* CuAu-ordered InGaP2 [P-4m2]: r2SCAN+rVV10 density 4.51 g/cm³, energy above competing phases 28 meV/atom, cohesive energy 3.60 eV/atom
* SnS [P21/m]: r2SCAN+rVV10 lowest optical vibration at Γ 50 cm⁻¹, highest vibration at Γ, with the longitudinal shift 280 cm⁻¹
* CsZnIn₂Sb₃ [P4₂/mmc, no. 131]: r2SCAN+rVV10 density 5.36 g/cm³, energy above competing phases 17 meV/atom, cohesive energy 2.63 eV/atom
* NH₄IBr₂ [P4̄2m, no. 111]: HSE06+D3 formation energy -0.46 eV/atom